First-principles data

tetragonal P2SeY3 in I4/mmm was studied in r²SCAN, where its width of the hyperbolic region equals 0.00 eV and its mean ε2 over 800–2500 nm (interband only, no Drude term) equals 1.1.
Within r²SCAN, K2Hf(BO3)2 in R-3m is found to have an electron DOS mass mde of 0.90 mₑ, an effective conduction band density of states (300 K) of 2.1e+19 cm⁻³, a CB1–CB2 separation of 0.72 eV, a mh* of 1.8 mₑ, a valence-band density-of-states effective mass of 2.9 mₑ and an effective density of states in the valence band at 300 K of 1.2e+20 cm⁻³.
monoclinic Au6HfSc in C2/m was studied in r²SCAN, where its mean Bader atomic volume of scandium equals 10.3 Å³, its mean Bader atomic volume of hafnium equals 12.8 Å³ and its mean Bader atomic volume of gold equals 20.2 Å³.
MgRuGa5 in P4/mmm was studied in r²SCAN, where its Ru 4d projected DOS at the Fermi level (states/eV per Ru atom) equals 0.47, its Ga 4s projected DOS at the Fermi level (states/eV per Ga atom) equals 0.050 and its Ga 4p projected DOS at the Fermi level (states/eV per Ga atom) equals 0.23.